{"formula": "scandium oxyfluoride (ScOF)", "sg": "Pca21", "xc": "GW (G₀W₀@r2SCAN)", "calculated energy gap [eV]": 7.43}